Formula & Symmetry & Method & Result \\
\hline
CuC6H8O4·2H2O & P-1 & r²SCAN+rVV10 & effective valence band density of states (300 K) 9.6e+19 cm⁻³; VB1–VB2 splitting in the spin channel of the VBM 0.80 eV; ΔE to VB top of opposite spin 0.37 eV \\
Ti5NbC5 & C2/m & r²SCAN & interband part of Im ε(ω) at a photon energy of 3 eV 14; interband part of Im ε(ω) at a photon energy of 5 eV 10 \\
AuTi$_{4}$N$_{2}$S & P$\bar{6}$m2, no. 187 & r²SCAN & Bader partial charge averaged over Au sites -1.23 e; Bader partial charge averaged over Ti sites 1.60 e; Bader partial charge averaged over N sites -1.92 e; Bader partial charge averaged over S sites -1.34 e \\
Sr$_{3}$CaI$_{8}$ & R$\bar{3}$m, no. 166 & r²SCAN+rVV10 & number of 5p electrons per iodine atom in filled states 5.7; occupied I 5p band center relative to the valence band maximum -1.22 eV \\